Calculated properties

Formula & System & Functional & Remark & Result \\
\hline
Si(100)-(2×1), with one OH and one H on each dimer, and every OH on the same side of the row & Cl atom (in ClMoO2; bonded to Mo) of the adsorbed product of the step O-H* + MoO2Cl2 → O-MoO2Cl* + HCl, coverage 0.85 per nm² & PBEsol ΔSCF on r2SCAN+rVV10 geometries & not checked against measurements; the product may have lower forms; less sure, as electrons probably drifted into a level that the hole pulls down & Cl 2p3/2 core-level shift (CLS) from the line of Cl bound to Mo in gas-phase MoO$_{2}$Cl$_{2}$ -2.58 eV \\
reaction RuBr$_{2}$(CO)$_{3}$⁺(g) → RuBr$_{2}$(CO)$_{2}$(g) + CO⁺(g) & - & ωB97M-V//ωB97X-D3(BJ) & not checked against measurements & reaction energy for dissociation at 0 K 6.60 eV \\
β-Si3N4(0001) with 6.0 F and 6.0 NH per nm² & surface F atom (bonded to Si; level with the surface's top heavy atom; one of 9 alike) & HSE06 ΔSCF on r2SCAN+rVV10 geometries & its lab check passed, but had no case like this & vacuum-referenced F 1s core-level binding energy calibrated against one experimental peak 691.78 eV \\
unpassivated clean In$_{0.5}$Ga$_{0.5}$P(110) surface & reaction PH3(g) → PH2* + H* (dissociative adsorption; PH2 goes to the Ga atom and H to the P atom) at two bonded surface atoms (bare Ga and bare P), 1.36 nm² simulation cell & r2SCAN+rVV10 & one random arrangement of the alloy & length of the newly formed P-Ga bond in the product 2.34 Å; length of the newly formed H-P bond in the product 1.42 Å \\
flat, uncovered (101) face of WSi$_{2}$ in the C11b structure, ending in a layer of Si atoms & as-cut spacing of 0.99 Å from the top layer to the (W) layer below, primitive surface cell & PBEsol + Boltzmann transport & the same calculation in r2SCAN missed its lab check on pure metals & complement of the specularity parameter, 1 - p (0 for specular scattering) 0.496; direction-averaged (ρ − ρ$_{bulk}$)·d per surface of a thick film 47.16 μΩ cm nm; thickness-normalized surface resistivity contribution, Δρ·t per surface, thick film, [010] current direction 5.79 μΩ cm nm; thickness-normalized surface resistivity contribution, Δρ·t per surface, thick film, [10$\bar{1}$] current direction 87.91 μΩ cm nm; pre-relaxation diffuseness 1 - p of electron scattering (0 if perfectly specular) 0.489; Δρ·d per surface, thick-film limit, p = 0 95.17 μΩ cm nm \\
am-SiO$_{2}$ with a surface F concentration of 4.1 at./nm² & Cl atom (in CH3AlCl; bonded to Al) of reacted AlMe2Cl (split into CH3AlCl (on O) and CH3 (on Si)), coverage 0.69 × 10¹⁴ cm⁻² & HSE06 ΔSCF on r2SCAN+rVV10 geometries & its lab check passed, but had no case like this; one small patch, and a learned potential made the glass; the surface is metastable, as it has a lower form; other products may be lower & binding energy E$_{b}$ of the chlorine 2p3/2 level with respect to the vacuum level of the surface without adsorbates (calibrated to one measured line) 204.87 eV \\
transition state for Si(CH$_{3}$)$_{3}$(OCH$_{3}$) + C$_{6}$H$_{5}$OH → Si(CH$_{3}$)$_{3}$(OC$_{6}$H$_{5}$) + CH$_{3}$OH in the gas phase & singlet path; second reactant: a molecular model of a phenolic hydroxyl; surface modeled: an oxidised carbon mask, or a resist & ωB97X-D3(BJ) & - & unsigned imaginary frequency ν$_{i}$ 205 cm-1; Hirshfeld partial charge summed over the first reactant's atoms 0.11 e \\
H-terminated Si$_{0.5}$Ge$_{0.5}$(100)-(2×1) surface with one H per dimer atom & etch step (*Ge)2(*SiH)GeH + HCl(g) → (*Ge)2(*SiH)GeCl + H2(g) (HCl replacing H), in-plane supercell area: 1.22 nm2 & r2SCAN+rVV10 & one random arrangement of the alloy & change in zero-point energy from the adsorbed state to the transition state -0.03 eV; ZPE correction to the transition-state energy (vs. separated reactants) 0.00 eV; ZPE correction to the adsorption energy before reaction 0.03 eV; change in zero-point energy from the separated reactants to the separated products -0.08 eV \\